At the DFT-r2SCAN level, an In atom (bonded to 5 O; 3.62 Å from the defect) at an O vacancy (charge +2; the missing O was bonded to 1 In, 1 Ga and 1 Zn; nearest metals Ga at 1.7 Å, Zn at 2.4 Å, In at 2.9 Å, Zn at 3.1 Å and In at 3.6 Å) in amorphous InGaZnO4 (cooled at 270 K/ps) (remark: such values missed their lab check, which had only other elements; a learned potential made the glass; the structure isn't a minimum in HSE06) shows a quadrupole coupling C_Q of ¹¹⁵In of 345 MHz and a field-gradient asymmetry η of 0.41.

According to HSE06 on r²SCAN geometries, an In atom (bonded to 5 O; to 6 O without the defect; 2.55 Å from the defect) at an O vacancy (charge +2; the missing O was bonded to 4 In; nearest metals In at 2.0 Å, In at 2.4 Å, In at 2.5 Å, In at 2.7 Å and In at 3.2 Å) in am-In2O3 (remark: such values missed their lab check, which had only other elements; a learned potential made the glass; includes a lasting rearrangement of the glass) has a quadrupole coupling C_Q of ¹¹⁵In of 339 MHz.